Q: What does TM give for a Va_{S}× center (site 5 of 5) in Pt₅S₅Se₄Te [P3m1] (45-atom host supercell)?
A: The N(E) within ~0.4 eV of E_F is 0.268 states/eV per atom.

Task: estimate the GGA-PBEsol result for a Va_{Pd}× center in SrCa₂Pd₂ [P4/mbm] (30-atom host supercell).
Answer: N(E) within ~0.4 eV of E_F 0.484 states/eV per atom

Q: What does GGA-PBEsol give for ScCuZnAl [F4̄3m]?
A: The N(E) within ~0.4 eV of E_F is 0.295 states/eV per atom.

Q: What does HSE give for La₂PtCu₃Al₄ [C222]?
A: The N(E) within ~0.4 eV of E_F is 0.534 states/eV per atom.